CaHfP (P4/nmm) by PBEsol => bulk resistivity at room temperature 21.6 μΩ-cm
CoPdSi (F-43m) by PBEsol => lowest zone-center optical phonon frequency (negative if imaginary) 244.1 cm-1, dimensionless electron–phonon coupling λ$_{el}$-ph 0.141, 300 K electron mean free path 17.73 nm
HfNbCSn (P6$_3$mc) by MACE-MPA-0 (machine-learned potential) => lowest zone-center optical phonon frequency (negative if imaginary) 58.77 cm-1
CaSn2Sb (P4/mmm), -1.5% biaxial strain in the (001) plane by r2SCAN => lowest zone-center optical phonon frequency (negative if imaginary) 45.43 cm-1
RbSnAs (P3m1) by PBEsol on HSE06 bands with spin–orbit coupling => spherically averaged electron mobility μ$_n$ (300 K) 1411 cm² V⁻¹ s⁻¹, electron mobility in the ab plane at room temperature 1541 cm² V⁻¹ s⁻¹, c-axis electron mobility μ$_n$ (300 K) 1153 cm² V⁻¹ s⁻¹, hole mobility μ$_h$ at room temperature (averaged over directions) 141.8 cm² V⁻¹ s⁻¹, hole mobility perpendicular to the c axis at room temperature 71.67 cm² V⁻¹ s⁻¹, out-of-plane (c-axis) hole mobility at room temperature 282.1 cm² V⁻¹ s⁻¹
NbIr$_3$ (Pm-3m), +2% strain applied along the [111] axis by PBEsol => lowest zone-center optical phonon frequency (negative if imaginary) 127.6 cm-1
SrCaCdAsSb (Cmc2$_1$), -1% strain applied along the [100] axis by M11 => theoretical lowest direct band-gap energy E$_{dir}$ 5.449 eV
Ag$_2$TeS (Cmc2$_1$) by HSE06 => formation energy per atom -0.08 eV per atom
Sn3SSe5 (R3) by LDA => harmonic average of the effective mass of holes over crystal directions 0.820 m₀
4H-ZnS (P6$_3$mc), external pressure of 5 GPa by HSE12s => theoretical energy band gap 3.88 eV [observed: ZnS (4H, P63mc) at ambient pressure: band gap = 3.85 eV]
La$_2$AgAu (R-3m) by r2SCAN+SOC => formation energy per atom -0.44 eV per atom
BiIn2SbTe6 (Pm), +3% biaxial strain in the (001) plane by PBEsol+D3(BJ) (remark: doubtful: the gap is so narrow that the bands may be crossed or inverted) => theoretical energy band gap 0.14 eV
Ta$_2$Ti$_3$Ir (R-3m) by PBEsol => formation energy per atom -0.36 eV per atom
BaSn2I6 (R-3m) by r2SCAN+rVV10 (remark: without LO-TO splitting) => maximum zone-center phonon frequency (no LO-TO splitting) 143 cm-1
AlAsO$_4$ (I4$_1$/amd) by r2SCAN+D4 => average ε$_∞$ 3.491, static refractive index n(0) averaged over directions 1.868, refractive index difference n$_e$ − n$_o$ 0.170 [observed: AlAsO4 (trigonal, P3121): refractive index = 1.596 (at 589.6 nm)]
Ti$_3$Fe$_3$Ir$_3$InGa$_2$ (Imm2) by MACE-MPA-0 (machine-learned potential) => formation energy per atom -0.48 eV per atom
ZrRuCoSi2 (I-4m2) by PBEsol+DMFT => largest paramagnetic-state d-shell local moment at long times 0.110 Bohr magnetons, largest instantaneous d-electron local moment 1.399 Bohr magnetons, quasiparticle mass enhancement 1.144
MoWAu10 (C2/m) by PBEsol => atomic volume 16.8 A^3/atom
Au$_2$MgSiSe$_2$Te$_2$ (C2), with the lattice vectors of Au$_2$CdSiSe$_2$Te$_2$ by AM05 => theoretical lowest direct band-gap energy E$_{dir}$ 0.806 eV
K$_2$Be$_2$PAs (P-6m2) by PBEsol => formation energy per atom -0.39 eV per atom
CuSnSb (Pmn21) by r2SCAN+rVV10 => theoretical energy band gap 0.00 eV
SnCdS$_2$ (P3m1) by LDA => lowest zone-center optical phonon frequency (negative if imaginary) 50.90 cm-1
Sc4As3Se (Cmmm) by optB86b-vdW (remark: doubtful: it includes the strain energy of another functional's geometry) => formation energy per atom -1.53 eV per atom
RuPd$_3$ (Pm-3m) by HSE06 => formation energy per atom 0.24 eV per atom